compound	space group	case	functional	remark	net μ_spin per cell [Bohr magnetons]	maximum local spin moment [Bohr magnetons]
ZnN6	C2	F at the N position (site 4 of 8), 8.33% F substitution	AM05	-	2	0.925
In4Ga4Se7Te	P1	neutral Ga vacancy (site 2 of 4), 32-atom supercell	r²SCAN+rVV10	-	0.996	0.125
Cs6OTe2	P-3	I substituting for Te, 1 in 6	r2SCAN	doubtful: the moment doesn't fit the electron count, so bands are partly filled on this k-mesh	0.749	0.006
indium gallium zinc oxide (InGaZnO4)	R3m	Ca at the Ga position, 1 in every 7 substituted	r2SCAN	doubtful: the moment doesn't fit the electron count, so bands are partly filled on this k-mesh	0.556	0.059
β-mercuric sulfide	-	Pt at the Hg position, 1 in every 16 substituted	PBEsol	doubtful: the moment doesn't fit the electron count, so bands are partly filled on this k-mesh	0.511	0.165
orthorhombic silicon(IV) selenide	-	Sb at the Si position, 1 in every 16 substituted	r²SCAN+D4	-	1	0.196
SrTa4O11	P6322	Mn at the Ta position (site 2 of 2), 1 in every 8 substituted	PBEsol+U	-	2	2.551
strontium disulfide (SrS2)	C2/c	P at the S position, 1 in every 16 substituted	r²SCAN+rVV10	-	1	0.294